Calculated properties

[rev-vdW-DF2//r²SCAN+rVV10] α-AlF3(01-12) at its fivefold site, reaction Al* + 3 F* + 2 HBr(g) → Al vacancy + AlFBr2(g) + 2 HF(g) at a top Al atom (originally bonded to 5 F), 1.92 nm² cell (remark: r2SCAN+rVV10 missed its lab check on which materials etch): overall reaction energy, normalised to the number of atoms removed = 5.25 eV
[RPBE//r²SCAN+rVV10] (100) HfF4 surface, reaction Hf* + 4 F* + 3 Hacac(g) → Hf vacancy + HfF(acac)3(g) + 3 HF(g) at a top Hf atom (originally bonded to 6 F), 1.52 nm² supercell (remark: r2SCAN+rVV10 missed its lab check on which materials etch): overall reaction energy, normalised to the number of atoms removed = 1.78 eV
[r²SCAN+rVV10] bulk LiF (Fm-3m), etch reaction LiF(s) + pyridine(g) → LiF(py)(g) (py = pyridine): overall reaction energy, normalised to the number of atoms removed = 2.05 eV
[HSE06-D3(BJ)//r²SCAN+rVV10] bulk NiCl2 (R-3m), etch reaction NiCl2(s) + 2 H2O(g) → Ni(OH)2(g) + 2 HCl(g) (remark: only r2SCAN+rVV10 has a lab check's verdict): overall reaction energy, normalised to the number of atoms removed = 4.33 eV
[HSE06-D3(BJ)//r²SCAN+rVV10] bulk crystalline ZnO (P63mc), etch reaction ZnO(s) + 2 HCl(g) + NH3(g) → ZnCl2(NH3)(g) + H2O(g) (remark: only r2SCAN+rVV10 has a lab check's verdict): overall reaction energy, normalised to the number of atoms removed = -0.95 eV
[ωB97M-V//r²SCAN+rVV10] bulk Y2O3 (Ia-3), etch reaction 1/2 Y2O3(s) + 3 HCl(g) + NH3(g) → YCl3(NH3)(g) + 1.5 H2O(g) (remark: only r2SCAN+rVV10 has a lab check's verdict): overall reaction energy, normalised to the number of atoms removed = -0.21 eV
[HSE06-D3(BJ)//r²SCAN+rVV10] MgO(100) at zero adsorbate coverage, reaction Mg* + 2 Hacnac(g) → Mg vacancy holding 2 H + Mg(acnac)2(g) (acnac = 4-iminopent-2-en-2-olate) at a top Mg atom (originally bonded to 5 O), 1.41 nm² supercell (remark: r2SCAN+rVV10 missed its lab check on which materials etch): overall reaction energy, normalised to the number of atoms removed = 0.79 eV
[ωB97M-V//r²SCAN+rVV10] GaF3(01-12) surface at its five-coordinated site, reaction Ga* + 3 F* + 2 SiI4(g) → Ga vacancy + GaFI2(g) + 2 SiFI3(g) at a top Ga atom (originally bonded to 5 F), 2.01 nm² supercell (remark: r2SCAN+rVV10 missed its lab check on which materials etch): overall reaction energy, normalised to the number of atoms removed = 2.20 eV
[HSE06-D3(BJ)//r²SCAN+rVV10] bulk crystalline MgCl2 (R-3m), etch reaction MgCl2(s) + NMe3(g) → MgCl2(NMe3)(g) (remark: only r2SCAN+rVV10 has a lab check's verdict): overall reaction energy, normalised to the number of atoms removed = 1.40 eV
[ωB97M-V//r²SCAN+rVV10] (01-12) InF3 surface, reaction In* + 3 F* + 3 Ga(NMe2)3(g) → In vacancy + In(NMe2)3(g) + 3 GaF(NMe2)2(g) at a top In atom (originally bonded to 6 F), 1.17 nm² supercell (remark: r2SCAN+rVV10 missed its lab check on which materials etch): overall reaction energy, normalised to the number of atoms removed = 4.53 eV
[HSE06-D3(BJ)//r²SCAN+rVV10] (0001) LaF3 surface, reaction La* + 3 F* + 2 Si(CH3)3(OCH3)(g) → La vacancy + LaF(OCH3)2(g) + 2 SiF(CH3)3(g) at a top La atom (originally bonded to 9 F), 1.33 nm² supercell (remark: r2SCAN+rVV10 missed its lab check on which materials etch): overall reaction energy, normalised to the number of atoms removed = 6.08 eV
[r²SCAN+rVV10] fluorinated bixbyite In2O3(111), F areal density 3.4 × 10¹⁴ cm⁻², reaction In* + 3 F* + 3 Hhfac(g) → In vacancy + In(hfac)3(g) + 3 HF(g) at a top In atom (originally bonded to 3 O and 3 F), 1.78 nm² supercell (remark: this method missed its lab check on which materials etch): overall reaction energy, normalised to the number of atoms removed = 4.60 eV
[r²SCAN+rVV10] amorphous form of HfF4, reaction Hf* + 4 F* + 2 SiH4(g) → Hf vacancy + HfH2F2(g) + 2 SiH3F(g) at a top Hf atom (originally bonded to 6 F), 1.39 nm² supercell (remark: this method missed its lab check on which materials etch; one site of one small amorphous model): overall reaction energy, normalised to the number of atoms removed = 5.19 eV
[HSE06-D3(BJ)//r²SCAN+rVV10] β-ZrF4(-111), reaction Zr* + 4 F* + SiI4(g) → Zr vacancy + ZrF3I(g) + SiFI3(g) at a top Zr atom (originally bonded to 6 F), 1.80 nm² cell (remark: r2SCAN+rVV10 missed its lab check on which materials etch): overall reaction energy, normalised to the number of atoms removed = 2.28 eV
[RPBE//r²SCAN+rVV10] bulk crystalline CuCl2 (C2/m), etch reaction CuCl2(s) + 2 HCOOH(g) → Cu(HCOO)2(g) + 2 HCl(g) (remark: only r2SCAN+rVV10 has a lab check's verdict): overall reaction energy, normalised to the number of atoms removed = 1.12 eV
[r²SCAN+rVV10] adatom-bearing Cu(111), reaction Cu* + Htfac(g) → Cu(tfac)(g) + 0.5 H2(g) (tfac = trifluoroacetylacetonate) at the added Cu atom (originally bonded to 3 Cu), 1.37 nm² supercell (remark: not checked against measurements): overall reaction energy, normalised to the number of atoms removed = 1.50 eV